Within r2SCAN+rVV10, ZnO(10-10) [P6_3mc] on top of CdO(100) [Fm-3m] is found to have an interface separation energy of 1.25 J m-2, a closest atomic contact across the interface of 2.10 angstrom and a dipole-induced potential shift at the interface of 1.33 eV. Within r2SCAN+rVV10 with HSE06 band edges, a film of SrF2(110) [Fm-3m] on ZrO2(110) [Pca2_1] is found to have a VBO (SrF2 relative to ZrO2) of -2.83 eV and a CBO (SrF2 relative to ZrO2) of 0.744 eV. Within r2SCAN+rVV10 with HSE06 band edges, a film of BN(0001) [P6_3/mmc] on CdS(11-20) [P6_3mc] is found to have a VBO (BN relative to CdS) of -0.538 eV and a CBO (BN relative to CdS) of 2.79 eV. When HfN (Fm-3m) is measured, the density is 14 g/cm³ (theoretical density). When HfN (NaCl type, Fm-3m) is measured, the cohesive energy is 8.03 eV per atom. Within r²SCAN, HfN (P-6m2) is found to have a calculated density of 13.35 g/cc, an energy above the convex hull of competing phases of 392 meV/atom, a cohesive energy of 7.10 eV atom⁻¹ and a DOS at E_F of 0.06 per eV per atom. Pt3Ge(211) [I4/mcm] on top of MgO(100) [Fm-3m] was studied in r2SCAN+rVV10, where its closest atomic contact across the interface equals 1.95 angstrom and its dipole-induced potential shift at the interface equals 1.79 eV. Within r²SCAN, Pa2HfSiN2 (P6_3/mmc) is found to have a cell volume per atom of 15.8 Å3/atom. Fm-3m LiCl(100) on I-42d AgAlS2(103) was studied in r2SCAN+rVV10, where its interface separation energy equals 0.376 J m-2, its closest atomic contact across the interface equals 2.19 angstrom and its dipole-induced potential shift at the interface equals -1.60 eV. CdF2(110) [Fm-3m] on top of GaN(110) [F-43m] was studied in r2SCAN+rVV10, where its interface separation energy equals 1.74 J m-2, its closest atomic contact across the interface equals 1.90 angstrom and its dipole-induced potential shift at the interface equals -1.00 eV.